Computed values

Q: What does GGA-PBEsol give for the Σ11 (332)[1-10] symmetric tilt grain boundary in rock-salt TaC (remark: not checked against measurements; a lower structure may exist)?
A: The W_sep is 5.66 J m⁻².

Q: What does transition-state theory on ωB97M-V//PBE0-D3(BJ) give for the gas-phase reaction Cu(NEtMe) → CuH + MeN=CHMe (remark: not checked against measurements)?
A: The lg(k∞/s⁻¹) at T = 200 °C is -1.5, the lg(k∞/s⁻¹) at T = 300 °C is 1.1 and the lg(k∞/s⁻¹) at T = 400 °C is 2.9.

Task: estimate the r2SCAN+rVV10 result for a surface Al atom (bonded to 3 O, and to C and Al of the adsorbate; 0.4 Å above the adsorbate-free surface's top heavy atom) beside intact adsorbed AlEt3 on pristine α-Al2O3(0001) (adsorbed at an areal density of 0.73/nm²) (remark: at best metastable, as a reacted form is lower).
Answer: shortest Al–O bond 1.72 Å, maximum Al–O bond length 1.75 Å, Al–C(ads) bond length 2.04 Å and bond length from surface Al to adsorbate Al 2.81 Å

Task: estimate the HSE06 ΔSCF on r2SCAN geometries result for an O atom (neighbours In at 2.06 Å (which has 5 O), In at 2.13 Å (5 O), In at 2.21 Å (5 O), In at 2.45 Å (5 O); 2.4 Å from the defect) at an O vacancy (charge +2; the missing O was bonded to 2 In and 2 Ga; nearest metals Ga at 2.2 Å, In at 2.3 Å, In at 2.5 Å, Ga at 2.8 Å and Zn at 3.3 Å) in amorphous In-Ga-Zn oxide (In:Ga:Zn = 4:1:1) (remark: not checked against measurements; a learned potential made the glass; includes a lasting rearrangement of the glass; without the cell's charged background, about 0.2 eV higher per unit of positive charge).
Answer: ΔE_B(O 1s) with respect to the pristine-film O average 0.45 eV

Task: estimate the r2SCAN+rVV10//rev-vdW-DF2 result for the reaction CH3C* + O* → CH2C* + OH* on Rh(211) (remark: not checked against measurements; the slab's lower magnetic state isn't used).
Answer: ΔE of reaction with adsorbates at infinite separation -0.32 eV

Task: estimate the HSE06 ΔSCF on r2SCAN geometries result for an O atom (neighbours Zn at 1.90 Å (which has 4 O), Ga at 1.98 Å (5 O), In at 2.16 Å (5 O), In at 2.26 Å (5 O); 2.76 Å from the defect) at an O vacancy holding one H (charge -1; as H on metal; the missing O was bonded to 2 In and 1 Ga; nearest metals Ga at 1.6 Å, In at 1.9 Å, In at 2.3 Å, In at 3.2 Å and Zn at 3.3 Å) in amorphous In-Ga-Zn oxide (In:Ga:Zn = 1:2:1) (remark: not checked against measurements; a learned potential made the glass; metals trap two of the electrons, and in HSE06 such forms are almost never as stable as charge +1; without the cell's charged background, about 0.2 eV higher per unit of positive charge).
Answer: ΔE_B(O 1s) with respect to the pristine-film O average -0.29 eV

Task: estimate the LAK ΔSCF on r2SCAN geometries result for an O atom (neighbours In at 2.11 Å (which has 5 O), In at 2.24 Å (6 O), In at 2.25 Å (5 O), In at 2.26 Å (5 O); 3.46 Å from the defect) at interstitial H (charge -1; as H on metal; nearest metals In at 1.9 Å, In at 2.0 Å, In at 2.2 Å, Zn at 2.9 Å and In at 3.5 Å) in a-InGaZnO (In:Ga:Zn = 5:1:6) (remark: not checked against measurements; a learned potential made the glass; usually not the lowest form at this charge; includes a lasting rearrangement of the glass; without the cell's charged background, about 0.2 eV higher per unit of positive charge).
Answer: ΔE_B(O 1s) with respect to the pristine-film O average 0.14 eV

Task: estimate the r2SCAN+rVV10 on rescaled r2SCAN geometries result for B trapped at a vacancy of Ta in TaN [P-6m2] (remark: not checked against measurements).
Answer: log10 of the vacancy-to-host-atom ratio at which half of the boron is trapped at 100 °C -57.3, log10 of the vacancy-to-host-atom ratio at which half of the boron is trapped at 400 °C -32.0 and log10 of the vacancy-to-host-atom ratio at which half of the boron is trapped at 800 °C -20.2